Task: estimate the WC result for Lu2BiO2 (I4/mmm).
Answer: D(E) averaged from about 0.2 eV below to about 0.2 eV above E$_{F}$ 0.114 states/eV per atom

Task: estimate the rev-vdW-DF2 result for Co$_{2}$Ga$_{3}$ (#164) (remark: doubtful: it includes the strain energy of another functional's geometry).
Answer: ΔH$_{f}$ -0.26 eV per atom

Q: What does PBEsol give for LiVPO$_{5}$ (#62)?
A: The ΔH$_{f}$ is -2.43 eV per atom.

Task: estimate the r2SCAN result for Cu$_{3}$BiSe$_{4}$ (#121).
Answer: V/N 23.4 Å³ per atom

Task: estimate the r2SCAN result for MnCoFe$_{6}$Pt$_{2}$Ni$_{6}$ (#8).
Answer: V/N 12.0 Å³ per atom

Task: estimate the r2SCAN result for CoNiCu$_{9}$Al (#156).
Answer: D(E) averaged from about 0.4 eV below to about 0.4 eV above E$_{F}$ 0.391 states/eV per atom, spin polarisation of the electronic states near the Fermi level -10.58 % and largest local spin magnetic moment μ$_{spin}$ 1.888 μ_B

Q: What does HISS give for infinite-layer LaNiO$_{2}$ (remark: doubtful)?
A: The elastic stiffness coefficient c$_{44}$ is 38.84 GPa, the largest local spin magnetic moment μ$_{spin}$ is 0.999 μ_B, the ν (Hill average) is 0.311, the longitudinal acoustic velocity (polycrystalline average) is 5.916 km/s, the polycrystalline transverse sound velocity is 3.100 km/s and the Debye temperature from elastic wave velocities is 437.6 K.

Task: estimate the BEEF-vdW result for GaBN$_{2}$ (#187) (remark: doubtful: it relaxed to a cell whose proportions differ from the given one's by over 8%; without LO-TO splitting).
Answer: highest phonon wavenumber at q = 0 (without LO–TO splitting) 1011 1/cm